DFT results

crystal & case & theory & remark & average cation charge from Bader analysis in cation layer 13 [e] & average cation charge from Bader analysis in cation layer 14 [e] & average cation charge from Bader analysis in cation layer 15 [e] & average cation charge from Bader analysis in cation layer 16 [e] \\
\hline
tetragonal (P4mm) PbZr$_{0.5}$Ti$_{0.5}$O$_{3}$(001) sandwiched between short-circuited Au(001) electrodes & 16 cation planes thick, ending in (Zr,Ti)O2 below and PbO above, ordered alloy, fcc Au strained to fit the film, abrupt single-domain model, polarized away from the top interface, planes counted from the interface that the polarization points away from & r2SCAN+rVV10 & not checked against measurements & 1.40 & 2.47 & 1.41 & 2.38 \\